Relaxed structures from a DFT study of the asymmetric 35.4° grain boundary (1 -4 1)/(-11 -4 5) (Σ27) in L12 Al3Li

They can include metastable forms and reference structures, such as a clean host or a free molecule. Learned potentials proposed many of the starting structures, and made any amorphous part.

A form of the boundary (285 Al and 95 Li atoms), relaxed in r2SCAN:
380
Lattice="13.2696 0 0.0074 -6.0317 15.3541 -0.0072 0.019 -4.6649 30.7701" pbc="T T T"
Al 6.635 0 0.007
Al 7.839 2.557 0.008
Al 9.047 5.13 0.011
Li -0.611 1.858 0.48
Al 0.598 4.414 0.459
Li 1.798 6.971 0.459
Al 3.014 9.52 0.486
Li 4.22 12.087 0.492
Al 5.427 14.65 0.485
Al 4.222 1.136 0.907
Al 5.428 3.7 0.928
Al 6.633 6.259 0.937
Al 7.839 8.813 0.944
Al -4.218 11.367 0.926
Al -3.012 13.93 0.92
Li 9.044 0.431 1.446
Al 10.251 2.987 1.431
Li -1.811 5.545 1.435
Al -0.599 8.112 1.438
Li 0.606 10.656 1.422
Al 1.804 13.21 1.444
Al 0.603 -0.279 1.869
Al 1.8 2.286 1.86
Al 3.013 4.853 1.852
Al 4.212 7.399 1.89
Al 5.422 9.952 1.906
Al 6.628 12.521 1.888
Al 6.636 1.538 2.322
Li 7.859 4.126 2.319
Li -3.012 9.219 2.331
Al -1.786 11.79 2.306
Li -0.6 14.346 2.336
Al 9.044 6.674 2.364
Al 11.449 0.858 2.848
Al 0.601 5.988 2.837
Al 1.816 8.532 2.848
Al -0.616 3.42 2.851
Al 3.015 11.089 2.856
Al 4.209 13.668 2.854
Li 4.206 2.699 3.231
Li -4.245 12.952 3.229
Al 3.017 0.16 3.292
Al 5.407 5.277 3.285
Li 6.629 7.827 3.305
Al 7.82 10.37 3.297
Al 7.813 -0.562 3.786
Al 9.035 1.993 3.828
Al 10.217 4.542 3.803
Al -1.831 7.109 3.79
Al -0.604 9.669 3.801
Al 0.574 12.19 3.801
Li 0.635 1.272 4.194
Al 1.855 3.873 4.178
Li 5.433 11.561 4.228
Li 3.009 6.428 4.258
Al 4.273 8.956 4.322
Al 6.618 14.108 4.278
Al 6.638 3.136 4.526
Al -3.02 10.807 4.533
Al 5.398 0.582 4.642
Al -1.842 13.34 4.598
Al 7.801 5.663 4.673
Al 9.031 8.261 4.686
Al 11.431 2.394 5.189
Li -0.631 5.044 5.173
Li 1.795 10.035 5.197
Al 2.993 12.705 5.209
Li 10.186 -0.062 5.265
Al 0.584 7.539 5.26
Al 4.202 4.258 5.568
Al 7.831 11.998 5.58
Al -4.197 14.5 5.602
Al 3.109 1.725 5.727
Al 5.458 6.826 5.666
Al 6.769 9.423 5.794
Al 10.1 6.124 6.134
Li 0.427 13.804 6.057
Al 7.661 0.945 6.192
Li -1.882 8.605 6.154
Al 0.619 2.914 6.317
Al -0.927 11.283 6.378
Li 8.876 3.519 6.466
Al 4.285 10.616 6.487
Al -0.381 0.315 6.639
Al 1.781 5.441 6.625
Al 3.057 7.901 6.663
Al 5.308 13.333 6.676
Al -3.609 10.622 7.049
Al 6.15 3.124 7.074
Al 1.56 11.688 7.323
Al -2.207 13.7 7.257
Al 5.122 0.624 7.441
Al -1.837 3.874 7.438
Al 7.291 5.936 7.409
Al 8.737 8.182 7.478
Al 0.43 9.056 7.627
Al -0.664 6.466 7.725
Al 2.78 14.146 7.682
Li 4.48 5.501 7.949
Al 6.407 11.325 7.982
Al -4.765 13.116 7.978
Li 2.316 0.622 8.241
Li 10.619 0.923 8.154
Al 2.536 3.42 8.24
Li 5.921 8.463 8.389
Al 2.893 9.79 8.518
Al -0.019 2.247 8.688
Li 9.821 5.752 8.776
Li 0.056 13.431 8.817
Li 7.522 1.124 9.075
Al -2.326 11.761 9.062
Al 7.384 4.01 9.201
Li -2.236 8.888 9.175
Al 4.863 2.626 9.298
Li 8.508 10.299 9.343
Al -0.105 -0.316 9.424
Al 1.396 5.764 9.403
Al 4.846 13.565 9.455
Li 3.562 7.441 9.584
Al 9.794 3.047 9.809
Al 0.136 10.723 9.807
Al 2.426 12.251 9.797
Al -1.109 4.619 9.871
Al 8.372 7.71 10.188
Li 2.45 -1.382 10.347
Al 4.922 0.108 10.252
Al 6.068 6.233 10.291
Li 4.871 10.9 10.518
Al 7.228 12.433 10.465
Al 3.65 4.778 10.579
Li 0.082 8.006 10.663
Al 1.227 3.34 10.771
Al 9.671 0.403 10.885
Al -1.24 1.86 10.962
Al 2.449 9.565 11.041
Al 7.281 -0.97 11.155
Al -2.436 6.628 11.192
Al -1.16 12.854 11.299
Li 8.462 5.144 11.37
Al 6.044 3.694 11.522
Al -3.572 11.4 11.489
Al 7.254 9.842 11.641
Al 1.19 0.721 11.739
Li 3.618 2.182 11.683
Al 4.878 8.387 11.804
Li 12.046 -0.759 11.927
Al 2.39 6.931 11.938
Al 0.041 5.501 12.131
Al 3.659 13.166 12.054
Al 8.45 2.518 12.339
Al 10.836 4.011 12.252
Al -1.161 10.214 12.298
Li 1.222 11.734 12.253
Li -3.595 8.79 12.499
Al 6.059 1.1 12.561
Al 3.625 -0.379 12.696
Al 7.255 7.249 12.703
Al 1.212 -1.869 12.852
Li 4.842 5.815 12.893
Al 6.04 12.008 13.003
Al 2.432 4.356 13.063
Li -0.007 2.877 13.235
Al 3.661 10.565 13.204
Al 10.829 1.381 13.37
Al -1.197 7.649 13.431
Al 1.187 9.076 13.376
Li 8.471 -0.065 13.51
Al 6.061 -1.504 13.649
Al 9.68 6.153 13.656
Al 7.278 4.67 13.84
Li -2.384 12.377 13.806
Al 4.843 3.203 13.999
Al -4.82 10.895 13.959
Al 2.415 1.73 14.14
Li 6.065 9.406 14.146
Al 0.005 0.264 14.27
Al 3.643 7.954 14.286
Li 1.216 6.494 14.445
Al 10.879 -1.202 14.451
Al -1.202 5.03 14.595
Al 2.435 12.687 14.602
Al 0.009 11.225 14.728
Li 9.665 3.529 14.775
Al 7.275 2.065 14.899
Al -2.386 9.767 14.869
Li 4.846 0.596 15.064
Al 8.479 8.283 15.051
Al 2.418 -0.873 15.226
Al 6.064 6.799 15.219
Al 3.637 5.341 15.385
Li -6.014 13.018 15.377
Al 4.839 11.562 15.544
Al 1.193 3.89 15.552
Al -1.222 2.406 15.719
Li 2.411 10.094 15.706
Al 9.643 0.923 15.902
Al -0.018 8.624 15.871
Al 7.248 -0.536 16.042
Li -2.409 7.16 15.995
Al 4.822 -1.998 16.168
Al 8.459 5.659 16.175
Li 6.041 4.196 16.325
Al -3.622 11.891 16.319
Al 3.614 2.735 16.484
Al 7.252 10.425 16.501
Li 1.192 1.283 16.625
Al 4.842 8.959 16.63
Al 12.077 -0.206 16.811
Al 2.414 7.486 16.772
Al -0.021 6.019 16.93
Li 9.641 -1.688 16.964
Al -2.423 4.537 17.114
Al 1.196 12.194 17.122
Al 8.454 3.041 17.339
Li -1.214 10.754 17.26
Al 6.07 1.613 17.394
Al -3.573 9.309 17.4
Li 7.264 7.812 17.536
Al 3.596 0.124 17.566
Al 4.825 6.333 17.707
Al 1.216 -1.319 17.767
Li 2.415 4.874 17.877
Al 6.045 12.558 17.919
Al 0.002 3.44 18.068
Al 3.632 11.069 18.074
Al 1.198 9.589 18.21
Li 10.852 1.899 18.272
Al -1.193 8.171 18.432
Li 6.034 -1.045 18.517
Al 8.418 0.475 18.473
Al -3.579 6.678 18.518
Al 7.216 5.188 18.64
Al 3.598 -2.477 18.716
Al 4.867 3.758 18.832
Li -4.789 11.448 18.844
Al 2.379 2.302 18.966
Al 6.066 9.969 19.031
Al 0.003 0.847 19.129
Li 3.639 8.507 19.088
Al 1.213 6.995 19.248
Al 10.829 -0.711 19.282
Li -1.205 5.545 19.4
Al 8.417 -2.165 19.471
Al 9.693 4.061 19.578
Al -0.025 11.659 19.615
Al 4.808 1.124 19.729
Al 8.497 8.829 19.808
Al -2.414 10.287 19.885
Al 6.03 7.349 19.999
Li 7.175 2.683 20.107
Al 3.606 5.912 20.192
Al 0.029 -1.744 20.305
Li 2.386 -0.211 20.252
Li 4.807 12.071 20.424
Al 1.189 4.456 20.48
Al 2.335 10.581 20.518
Al -1.116 2.979 20.583
Al 8.366 6.07 20.899
Al 4.831 -1.562 20.973
Al 7.121 -0.034 20.964
Al -2.537 7.643 20.961
Li 3.695 3.248 21.186
Al 2.411 -2.876 21.315
Al 7.362 11.005 21.346
Li -1.251 0.39 21.428
Al 5.861 4.926 21.367
Al 2.394 8.063 21.472
Li 9.493 1.801 21.595
Al -0.127 6.68 21.569
Al 9.583 -1.072 21.708
Li -0.265 9.565 21.695
Li 7.201 -2.742 21.954
Li -2.564 4.937 21.995
Al 7.276 8.442 22.082
Al 4.364 0.899 22.252
Li 1.336 2.227 22.381
Al 4.721 7.269 22.53
Li 4.941 10.067 22.529
Li -3.362 9.766 22.617
Al 12.022 -2.427 22.792
Al 0.85 -0.636 22.788
Li 2.777 5.188 22.821
Al 7.921 4.223 23.045
Al 4.477 -3.457 23.089
Al 6.827 1.634 23.143
Al -1.48 2.507 23.293
Al 9.094 6.815 23.332
Al 2.135 10.065 23.329
Al 5.697 -0.998 23.447
Al -0.034 4.753 23.361
Al 9.464 -3.011 23.513
Al 10.866 0.067 23.721
Al 1.107 7.565 23.696
Al 1.949 -2.644 24.094
Al 4.199 2.789 24.108
Al 5.476 5.248 24.145
Al 7.637 10.374 24.131
Al 2.972 0.073 24.283
Li -1.619 7.17 24.304
Al 8.183 -0.594 24.392
Al 6.638 7.775 24.453
Li 9.139 2.084 24.616
Al -2.843 4.565 24.636
Al -0.404 9.745 24.578
Li 6.83 -3.115 24.714
Al 0.488 1.266 24.976
Al 4.148 8.964 25.043
Al 1.799 3.863 25.104
Al 11.454 -3.81 25.168
Al -0.574 -1.309 25.19
Al 3.055 6.431 25.203
Al 6.673 3.15 25.51
Li -2.929 10.751 25.506
Al 4.264 -2.016 25.562
Li 5.462 0.654 25.574
Li 7.888 5.645 25.597
Al -4.174 8.295 25.581
Al -1.774 2.429 26.084
Al -0.544 5.027 26.097
Al 1.859 10.107 26.128
Al 9.099 -2.651 26.172
Al 10.277 -0.118 26.237
Al 0.619 7.554 26.245
Al 2.984 1.734 26.448
Al 0.639 -3.419 26.492
Li 1.824 -0.872 26.542
Li 4.248 4.261 26.513
Al 5.402 6.816 26.592
Li 6.622 9.417 26.576
Al -1.778 8.696 26.943
Al 6.683 -1.501 26.97
Al 7.861 1.02 26.97
Al 9.087 3.58 26.98
Al -2.96 6.147 26.967
Al -0.556 11.251 26.984
Li 11.502 -2.263 27.541
Al -0.563 0.32 27.474
Li 0.628 2.862 27.465
Al 1.85 5.412 27.485
Li 3.051 7.99 27.539
Al 4.24 10.529 27.478
Al 3.048 -2.979 27.916
Al 4.242 -0.399 27.914
Al 5.441 2.158 27.923
Al 6.656 4.701 27.934
Al 7.873 7.269 27.92
Al -4.192 9.831 27.922
Li 7.857 -3.657 28.434
Li 10.269 1.471 28.44
Al -1.787 4.015 28.406
Al 0.621 9.152 28.448
Al 9.043 -1.101 28.464
Li -0.602 6.563 28.451
Al 0.629 -1.831 28.882
Al 1.835 0.737 28.865
Al 3.045 3.29 28.88
Al 4.244 5.836 28.918
Al 5.457 8.403 28.911
Al 6.654 10.968 28.901
Al 5.453 -2.521 29.326
Li 6.651 0.033 29.349
Al 7.856 2.577 29.332
Li 9.068 5.144 29.336
Al -2.994 7.702 29.339
Li -1.787 10.258 29.324
Al 11.474 -0.678 29.844
Al -0.582 1.877 29.826
Al 0.624 4.431 29.833
Al 1.829 6.99 29.842
Al 10.269 -3.24 29.85
Al 3.035 9.553 29.863
Al 1.83 -3.961 30.285
Li 3.037 -1.398 30.278
Al 4.243 1.169 30.284
Li 5.459 3.718 30.312
Al 6.659 6.275 30.311
Li 7.868 8.831 30.291
Al -2.997 3.012 30.763
Al -1.79 5.56 30.759
Al -0.582 8.132 30.762

A form of the boundary (306 Al and 102 Li atoms), relaxed in r2SCAN:
408
Lattice="13.2696 0 0.0003 -6.0317 15.3541 -0.0001 -6.3923 3.9164 32.9282" pbc="T T T"
Al 6.635 0 0
Li 7.838 2.56 0.004
Al 9.053 5.12 -0.001
Li -3.016 7.677 0
Al -1.815 10.234 0.001
Al -0.609 1.843 0.476
Al 0.598 4.403 0.466
Al 1.806 6.964 0.475
Al 3.01 9.518 0.469
Al 4.225 12.085 0.462
Al 5.428 14.641 0.462
Li 4.223 1.138 0.939
Al 5.437 3.701 0.947
Li 6.643 6.259 0.944
Al 7.848 8.809 0.947
Li -4.219 11.375 0.943
Al -3.014 13.935 0.945
Al 9.053 0.424 1.414
Al 10.247 2.987 1.411
Al -1.81 5.536 1.411
Al -0.608 8.097 1.416
Al 0.602 10.652 1.411
Al 1.811 13.223 1.408
Al 1.806 2.272 1.89
Li 3.022 4.847 1.89
Al 4.229 7.393 1.884
Li 5.435 9.95 1.875
Al 6.648 12.524 1.889
Li -5.436 15.072 1.887
Al 6.635 1.555 2.363
Al 7.844 4.12 2.365
Al 9.051 6.677 2.365
Al -3.012 9.232 2.37
Al -1.807 11.794 2.362
Al -0.61 14.356 2.351
Al 11.464 0.855 2.827
Li -0.602 3.413 2.834
Al 0.608 5.953 2.819
Li 1.807 8.514 2.832
Al 3.025 11.082 2.802
Li 4.23 13.653 2.818
Al 4.229 2.706 3.28
Al 5.448 5.27 3.293
Al 6.637 7.814 3.308
Al 7.86 10.387 3.285
Al -4.209 12.953 3.297
Al -3.016 15.501 3.292
Li 0.614 12.228 3.727
Li 9.042 1.965 3.789
Al 10.26 4.547 3.769
Li -1.804 7.067 3.774
Al -0.611 9.644 3.78
Al 1.801 14.762 3.784
Al 1.824 3.858 4.232
Al 4.236 8.946 4.231
Al 5.452 11.536 4.204
Al 0.597 1.271 4.254
Al 3.043 6.423 4.292
Al 6.651 14.11 4.273
Al 6.628 3.096 4.721
Li 7.854 5.707 4.724
Li -3.026 10.8 4.712
Li -0.601 15.902 4.717
Al 9.035 8.213 4.751
Al -1.826 13.412 4.76
Al 1.83 10.092 5.146
Al 11.459 2.401 5.166
Al -0.616 4.938 5.239
Al 0.611 7.488 5.171
Al 3.018 12.639 5.182
Al 4.224 15.166 5.165
Al 3.073 1.723 5.619
Li 4.275 4.304 5.572
Li 6.721 9.388 5.581
Al -5.39 11.972 5.62
Al 5.452 6.864 5.701
Li -4.228 14.554 5.689
Al -0.61 11.289 6.006
Al 9.033 3.589 6.054
Al -1.894 8.576 6.093
Al 0.604 13.766 6.124
Al 7.774 0.928 6.173
Al -3.047 6.083 6.203
Al 4.292 10.558 6.416
Li 0.6 2.817 6.473
Al 1.828 5.394 6.557
Li 5.47 13.147 6.611
Al -6.671 15.708 6.835
Li 2.985 8.084 6.883
Al 6.583 4.71 6.996
Al 5.403 2.085 7.112
Al -4.293 9.757 7.144
Al -3.113 12.452 7.068
Li 10.093 1.416 7.239
Al -1.766 14.847 7.242
Al 7.891 7.18 7.305
Al 0.413 9.116 7.282
Li -0.599 6.39 7.542
Al 2.968 14.114 7.49
Al -1.994 3.998 7.625
Li 1.657 11.641 7.684
Al 3.113 3.432 7.833
Al 5.593 8.586 7.894
Al 6.684 11.12 7.862
Al -4.065 16.16 7.915
Al -1.879 10.363 8.175
Al -5.38 13.637 8.194
Al 7.753 2.707 8.279
Li 4.406 6.004 8.281
Li 0.536 3.517 9.02
Li 4.169 11.009 9.032
Li 0.509 14.407 8.973
Al -3.188 6.62 9.053
Al -1.733 1.855 9.254
Al 7.624 5.294 9.434
Al 1.722 9.455 9.431
Li 5.355 14.367 9.416
Li 1.672 6.581 9.541
Al -0.853 8.186 9.505
Al -4.312 11.355 9.538
Al -1.858 12.924 9.472
Li 2.929 15.945 9.486
Al 5.27 3.675 9.553
Al 4.009 8.302 10.027
Al 2.802 2.201 10.105
Al 6.512 9.849 10.134
Al -5.597 16.031 10.097
Al 2.803 13.211 10.214
Li 10.027 3.996 10.307
Al -0.85 5.516 10.305
Al 0.461 11.737 10.46
Al -4.32 8.741 10.642
Li -0.746 16.448 10.696
Al 7.655 2.569 10.83
Al -1.996 10.3 10.796
Al 6.442 7.272 10.899
Al -3.164 14.97 10.877
Al -5.604 13.483 11.023
Al 4.021 5.797 11.102
Al 5.264 12.088 11.294
Al 1.632 4.391 11.354
Al -0.74 2.928 11.493
Li 2.86 10.61 11.53
Al 10.153 1.49 11.656
Al 0.394 9.154 11.705
Al 1.646 15.288 11.741
Al 8.871 6.174 11.796
Li -2.047 7.643 11.825
Al -0.741 13.879 11.866
Li 6.447 4.718 12.034
Al -3.198 12.42 12.017
Al 4.084 3.238 12.236
Al -5.551 10.953 12.263
Al 5.183 9.421 12.43
Li 1.609 1.771 12.478
Al 2.795 7.951 12.523
Al -6.804 15.643 12.54
Al 0.398 6.535 12.657
Li 4.041 14.22 12.651
Al -2.009 5.053 12.803
Al 1.637 12.721 12.826
Al 8.888 3.597 13
Li -0.767 11.301 13.045
Al 6.439 2.088 13.193
Al -3.23 9.785 13.171
Li 7.645 8.304 13.279
Al -1.989 15.971 13.278
Al 5.224 6.82 13.439
Al -4.396 14.507 13.446
Al -6.804 13.06 13.618
Li 2.83 5.381 13.651
Al 0.417 3.932 13.803
Al 4.075 11.605 13.792
Li -1.98 2.463 13.98
Al 1.645 10.116 13.991
Al -0.801 8.652 14.13
Al 2.839 16.329 14.098
Al -3.225 7.164 14.256
Li 0.433 14.835 14.26
Al 7.646 5.711 14.386
Al -1.991 13.402 14.394
Al 5.253 4.236 14.579
Li -4.384 11.935 14.604
Al 2.843 2.763 14.738
Al 6.457 10.452 14.744
Li 4.036 8.961 14.903
Al -5.621 16.641 14.906
Al 1.61 7.501 15.054
Al -8.013 15.184 15.053
Li -0.805 6.036 15.19
Al 2.853 13.72 15.206
Al -3.203 4.576 15.367
Al 0.447 12.252 15.376
Li 7.664 3.104 15.509
Al -1.986 10.792 15.525
Al -4.412 9.31 15.671
Al -0.782 16.974 15.686
Al 6.448 7.836 15.826
Li -3.196 15.507 15.829
Al 4.036 6.357 15.981
Al -5.603 14.047 16.014
Al 1.626 4.896 16.155
Li 5.27 12.576 16.153
Al -0.79 3.432 16.328
Al 2.858 11.108 16.322
Al -3.196 1.958 16.464
Li 0.423 9.635 16.464
Al -2.012 8.162 16.607
Al 1.636 15.839 16.6
Li -4.425 6.695 16.776
Al -0.781 14.374 16.773
Al 6.449 5.224 16.915
Al -3.19 12.913 16.947
Li 4.041 3.764 17.099
Al -5.603 11.434 17.102
Al 1.627 2.296 17.243
Al 5.258 9.96 17.257
Al 2.831 8.479 17.404
Li -6.818 16.167 17.419
Al 0.398 7.018 17.552
Al 4.049 14.694 17.561
Al -2.007 5.551 17.722
Li 1.65 13.234 17.738
Al 8.859 4.086 17.875
Al -0.765 11.769 17.875
Al 6.467 2.629 18.023
Li -3.19 10.309 18.025
Al -5.611 8.818 18.184
Al -1.997 16.508 18.19
Li 5.229 7.335 18.324
Al -4.408 15.035 18.35
Al 2.836 5.869 18.534
Al -6.8 13.559 18.543
Li 0.413 4.435 18.668
Al 4.07 12.106 18.672
Al -1.993 2.942 18.831
Al 1.646 10.618 18.798
Al -0.799 9.154 18.937
Li 2.825 16.808 18.949
Al -3.23 7.666 19.136
Al 0.429 15.339 19.126
Al 7.65 6.21 19.31
Li -1.984 13.889 19.277
Al 5.242 4.764 19.482
Al -4.379 12.45 19.49
Li -6.8 10.967 19.65
Al 2.835 3.299 19.651
Al -5.593 17.183 19.736
Al 4.076 9.486 19.758
Li 1.613 7.97 19.884
Al -8.042 15.674 19.929
Al -0.792 6.549 20.102
Al 2.854 14.218 20.126
Li -3.195 5.05 20.278
Al 0.447 12.736 20.271
Al 7.65 3.628 20.389
Al -1.95 11.32 20.406
Al -4.338 9.85 20.499
Li -0.764 17.499 20.451
Al 6.396 8.318 20.666
Al -3.238 16.032 20.692
Al 4.043 6.851 20.911
Li -5.601 14.553 20.894
Al 1.587 5.392 21.062
Li 2.893 11.628 21.103
Al -8.026 13.097 21.132
Al -0.8 3.983 21.187
Al 0.452 10.116 21.223
Al -9.308 17.78 21.273
Li -2.015 8.661 21.398
Al 1.586 16.343 21.436
Al -4.418 7.183 21.635
Al -0.787 14.88 21.575
Al -3.175 13.473 21.826
Al 6.45 5.787 21.905
Al -5.597 11.999 22.03
Al 4.009 4.301 22.052
Al 2.842 8.971 22.132
Al -6.81 16.702 22.098
Li 1.592 2.823 22.233
Al 5.165 10.529 22.286
Al 0.384 7.533 22.468
Al 1.696 13.754 22.623
Li -9.181 15.275 22.621
Al -1.958 6.059 22.714
Al 6.442 3.24 22.831
Al -5.666 9.422 22.794
Al -1.956 17.069 22.823
Al -3.163 10.969 22.902
Li -2.083 3.325 23.442
Al 5.157 7.915 23.391
Al 1.698 11.085 23.423
Li -0.826 12.689 23.387
Al -4.425 15.595 23.375
Li -4.509 4.904 23.513
Al 2.703 6.346 23.456
Al -0.876 9.815 23.497
Al -6.779 13.976 23.495
Al 2.578 17.415 23.674
Li -3.323 8.261 23.896
Al 4.033 12.651 23.875
Li 0.31 15.754 23.908
Li 0.337 4.864 23.956
Li -3.561 13.266 24.647
Al -6.908 16.564 24.65
Al 6.225 5.633 24.734
Al 2.724 8.907 24.753
Al 4.91 3.111 25.013
Al -4.747 10.684 25.035
Al -5.839 8.15 25.066
Al -2.268 15.839 25.096
Li -0.811 7.629 25.244
Al 2.839 15.273 25.303
Al -2.123 5.157 25.438
Li 1.445 12.881 25.386
Al 0.433 10.155 25.647
Al -7.045 12.091 25.623
Al 2.612 4.424 25.686
Li -9.247 17.855 25.689
Al 5.139 9.513 25.785
Al -4.558 17.185 25.816
Al 3.959 6.819 25.86
Al -5.737 14.561 25.932
Li -2.139 11.186 26.045
Al 7.517 3.562 26.093
Li -4.624 6.123 26.318
Al -0.982 13.877 26.371
Al -3.446 8.712 26.512
Li 0.246 16.454 26.456
Al 3.893 13.188 26.725
Al 0.241 5.504 26.804
Al 2.739 10.694 26.836
Al -6.929 18.342 26.755
Al 1.456 7.982 26.922
Al -8.187 15.681 26.874
Li 5.074 4.716 27.239
Al -4.606 12.407 27.227
Al 6.236 7.298 27.309
Li -5.876 9.883 27.348
Al -2.227 17.547 27.309
Li -3.43 14.967 27.357
Al -2.172 6.632 27.746
Al 1.461 14.333 27.69
Al -3.379 4.104 27.764
Al -0.985 9.178 27.782
Al 0.235 11.783 27.757
Al -10.613 16.869 27.763
Li 1.447 3.369 28.211
Al 2.671 5.859 28.169
Li 3.872 8.471 28.217
Al -8.19 11.057 28.177
Li -7.009 13.563 28.205
Al -5.782 16.175 28.207
Al -2.197 12.848 28.636
Al -5.805 5.16 28.655
Al -4.606 7.734 28.725
Al -3.39 10.324 28.698
Al -0.979 15.412 28.697
Al 0.249 17.999 28.675
Al -0.955 4.509 29.144
Al 1.456 9.627 29.148
Li -8.197 17.305 29.139
Li 0.232 7.042 29.201
Li 2.65 12.204 29.154
Al -9.415 14.724 29.159
Al 3.862 3.77 29.636
Al 5.055 6.318 29.631
Al -7.014 8.883 29.643
Al -5.792 11.456 29.62
Al -4.603 14 29.635
Al -3.384 16.565 29.648
Li -3.385 5.617 30.11
Al -2.179 8.188 30.126
Li -0.962 10.757 30.096
Al 0.237 13.317 30.109
Li 1.448 15.857 30.094
Al -10.618 18.415 30.101
Al 1.456 4.914 30.577
Al 2.652 7.476 30.566
Al 3.858 10.039 30.559
Al -8.206 12.593 30.564
Al -6.999 15.15 30.564
Al -5.789 17.716 30.565
Li 6.282 4.199 31.042
Al -5.802 6.746 31.04
Al -3.384 11.877 31.044
Li -2.177 14.424 31.039
Al -0.96 16.999 31.039
Li -4.589 9.321 31.053
Al -0.966 6.047 31.52
Al 0.244 8.618 31.518
Al 1.454 11.173 31.513
Al 2.655 13.734 31.518
Al -9.402 16.284 31.518
Al -8.208 18.847 31.514
Al 3.859 5.336 31.983
Li 5.064 7.896 31.985
Al -7.003 10.461 31.982
Li -5.797 13.012 31.984
Al -4.592 15.569 31.982
Li -3.378 18.133 31.99
Al -4.583 4.63 32.467
Al -3.38 7.186 32.467
Al -2.164 9.752 32.46
Al -0.96 12.307 32.453
Al 0.247 14.868 32.463
Al 1.454 17.428 32.453
Li -6.993 16.71 32.924
